Calculated properties

formula; symmetry; system; theory; remark; result
MgTa0.714Bi1.286O6; P42/mnm; random alloy; r2SCAN meta-GGA; -; "mixing energy per atom (ΔE_mix) 14.3 meV atom⁻¹; solid-solution interaction parameter W 0.281 eV per shared site; mass density 7.81 g/cm³; (V − V_Vegard)/V_Vegard 0.1 %"
(001)-oriented Ag2In2Se3S surface; C2, #5; Se-terminated, with In beneath, from the bulk band edges; r2SCAN+rVV10; -; E_vac − E_VBM 5.79 eV
alpha-quartz SiO2; P3221; Ga on Si's site next to Zr on Si's site; PBE0; the host may rearrange around Ga_Si–Zr_Si(+1); pair binding energy (energy released on pairing) for Ga(Si)^{+} + Zr(Si)^{0} -> (Ga(Si)-Zr(Si))^{+} 0.29 eV
(10-10)-oriented BaZnMnF6 surface; P312, #149; terminated by a half-occupied layer of BaF2, with Mn beneath, from the bulk band edges; HSE06 hybrid DFT; -; E_vac − E_VBM 6.53 eV